DFT results

| Compound | Method | Result |
|---|---|---|
| beta-Cu3Fe4V6O24 | r2SCAN+U | paramagnetic Curie–Weiss temperature -47 K |
| filled skutterudite NdOs4As12 | r2SCAN | stiffness matrix element C11 281 GPa; stiffness matrix element C12 76.6 GPa; stiffness matrix element C44 80.7 GPa |